r2SCAN+rVV10 predicts that InGa3Se4 (Pm) has an E$_{f}$ of -0.7 eV atom⁻¹.